| crystal | case | method | remark | thermodynamic transition level ε(+3/+2) relative to the valence band maximum of amorphous InGa3Zn2O8 [eV] | thermodynamic transition level ε(+1/0) relative to the valence band maximum of amorphous InGa3Zn2O8 [eV] | thermodynamic transition level ε(-1/-2) relative to the valence band maximum of amorphous InGa3Zn2O8 [eV] |
|---|---|---|---|---|---|---|
| C_O point defect close to the interface of amorphous HfO2 on amorphous InGa3Zn2O8 | 6.8 Å into the a-InGa3Zn2O8 from interface 2 | HSE06 | one site in one model; a metastable level; the glass itself may hold the carrier; includes a wider rearrangement of the stack; this method missed its lab check | 1.86 | 2.31 | 2.50 |